Computed values

clean (110) facet of W, bis(cyclopentadienyl)dimethylhafnium adsorbed on a full inhibitor layer of butanethiol (bound by BuSH → C4H9S* + ½ H2; 6.1 per nm²), less one molecule per cell,, 1.48 nm² cell, gas at 10 Pa by transition-state theory on r2SCAN+rVV10 (remark: not checked against measurements; the reference layer relaxed to a lower form; with estimated vibrations) -> log10 θ_mol,eq (fractional, non-reactive) at 250 °C -9.2
TiN(111), with a full layer of O in the places of the next N, and H on one O in three, dicarbonyl(cyclopentadienyl)cobalt adsorbed, 0.93 nm² cell, gas at 10 Pa by transition-state theory on r2SCAN+rVV10 (remark: not checked against measurements) -> log10 θ_mol,eq (fractional, non-reactive) at 250 °C -5.2